In₇AlN₈ (#8), at 8 GPa / DFT-r2SCAN / hole mass (harmonic mean over directions) 0.218 m_e
rhombohedral Se (R-3), at 3 GPa / r2SCAN+D3(BJ) (remark: doubtful) / hole mass (harmonic mean over directions) 0.822 m_e; vs observed: Se (trigonal, P3121) at ambient pressure: hole mass = 1.4 m_e (density-of-states)
Ba₂BiBr (#166) / SCAN+rVV10 / hole mass (harmonic mean over directions) 0.506 m_e
ZnO (zinc monoxide) (#156), +2.4% uniaxial strain along [11-20] / DFT-PBEsol / hole mass (harmonic mean over directions) 0.359 m_e / median energy of the optical transitions 5.697 eV / energy relative to the unstrained cell 2.343 meV/atom / uniaxial stress, positive in tension 2.667 GPa; vs observed: unstrained ZnO (wurtzite, P63mc): hole mass = 0.59 m_e
MgBeCd₄S₆ (#8) / DFT-PBEsol / hole mass (harmonic mean over directions) 0.478 m_e
Zr₂Sn₂S₇Se (#8) / DFT-PBEsol (remark: doubtful: the gap is so narrow that the bands may be inverted) / hole mass (harmonic mean over directions) 0.396 m_e
AgAs₂BiSe₆, 2D sheet / DFT (LDA) / hole mass (harmonic mean over directions) 0.203 m_e
karrooite (MgTi2O5) (Cmcm), -0.8% biaxial strain in the (010) plane / GFN1-xTB (tight binding) / hole mass (harmonic mean over directions) 0.760 m_e / energy relative to the unstrained cell 0.925 meV/atom / mean in-plane stress, positive in tension -1.873 GPa
C2H6Mg (P21/c), on the lattice of C2H6Zn / rVV10 (remark: doubtful) / hole mass (harmonic mean over directions) 1.903 m_e
SbAl₃N₄ (#8) / DFT-r2SCAN / hole mass (harmonic mean over directions) 1.003 m_e
C2H2N6O4 (P21/c) / DFT (LDA) (remark: doubtful) / hole mass (harmonic mean over directions) 7.462 m_e
In₅Ga₃S₈ (#156) / DFT (LDA) / hole mass (harmonic mean over directions) 0.616 m_e
KSnAs (#186) / DFT-r2SCAN / hole mass (harmonic mean over directions) 0.359 m_e
BaSiP₂O₈ (#12) / BEEF-vdW / hole mass (harmonic mean over directions) 2.051 m_e
Ag₂TeI₆ (#148) / r2SCAN+D3(BJ) / hole mass (harmonic mean over directions) 0.799 m_e / shear modulus (Hill average) 7.81 GPa / Young's modulus (Hill average) 20.29 GPa / elastic constant C11 35.15 GPa / elastic constant C12 14.89 GPa
Al₅InP₂As₄ (#156), +2% uniaxial strain along [1-100], other dimensions held / DFT-PBEsol / hole mass (harmonic mean over directions) 0.258 m_e / energy relative to the unstrained cell 3.641 meV/atom / uniaxial stress, positive in tension 2.549 GPa
Cd₅Zn₂Se₇ (#160), +1% biaxial strain in the (0001) plane / DFT-PBEsol / hole mass (harmonic mean over directions) 0.182 m_e / energy relative to the unstrained cell 1.235 meV/atom / mean in-plane stress, positive in tension 0.885 GPa
wurtzite cuprous hydride, -1.2% biaxial strain in the (0001) plane / DFT-PBEsol / hole mass (harmonic mean over directions) 0.458 m_e / energy relative to the unstrained cell 1.143 meV/atom / mean in-plane stress, positive in tension -1.813 GPa
ZnHgS₂ (#11), on the lattice of CdHgS2 / rev-vdW-DF2 / hole mass (harmonic mean over directions) 0.323 m_e
C7H8As2O2 (Cc) / AK13 (remark: doubtful) / hole mass (harmonic mean over directions) 3.834 m_e
CsPbCO₃H (#187), at 3 GPa / DFT-r2SCAN / hole mass (harmonic mean over directions) 0.166 m_e
AsOF (#4), -0.5% biaxial strain in the (010) plane / PBEsol+D3(BJ) / hole mass (harmonic mean over directions) 1.805 m_e
ScIn₃S₆ (#148), -1% biaxial strain in the (10-10) plane / DFT-r2SCAN (remark: doubtful) / hole mass (harmonic mean over directions) 0.925 m_e
Cs2TlCl5 (I4mm), -0.75% uniaxial strain along [110] / DFT (LDA) / hole mass (harmonic mean over directions) 1.577 m_e / energy relative to the unstrained cell 0.086 meV/atom / uniaxial stress, positive in tension -0.119 GPa
C₁₀H₈BrN₃O₂ (#11), +2% biaxial strain in the (001) plane, other dimensions held / r2SCAN+D3(BJ) (remark: doubtful: the k-points may have missed a band edge, or a crossing of bands) / hole mass (harmonic mean over directions) 5.312 m_e
H₄Hg₂N₂BrCl (#25), -1.2% biaxial strain in the (001) plane / DFT-r2SCAN / hole mass (harmonic mean over directions) 0.836 m_e / energy relative to the unstrained cell 0.801 meV/atom / mean in-plane stress, positive in tension -0.560 GPa
GeClI (#62), on the lattice of SnClI / r2SCAN+rVV10 (remark: doubtful) / hole mass (harmonic mean over directions) 0.940 m_e
KPF6 (R-3), +1.8% shear strain between [0001] and [11-20] / DFT-PBEsol / hole mass (harmonic mean over directions) 4.823 m_e / energy relative to the unstrained cell 0.109 meV/atom / shear stress 0.127 GPa
Pb₃O₄ (trilead tetraoxide) (#55), +1% biaxial strain in the (001) plane, other dimensions held / DFT-PBEsol / hole mass (harmonic mean over directions) 0.472 m_e / energy relative to the unstrained cell 0.911 meV/atom / mean in-plane stress, positive in tension 0.839 GPa
Cd₃Zn₂Te₄Se (#8), at 6 GPa / SG4 / hole mass (harmonic mean over directions) 0.180 m_e
PbCd₃SeTe₃ (#25), +1% biaxial strain in the (001) plane / HLE17 (remark: doubtful) / hole mass (harmonic mean over directions) 1.104 m_e
C₂H₆Zn (#14) / PBEsol+D3(BJ) (remark: doubtful) / hole mass (harmonic mean over directions) 2.050 m_e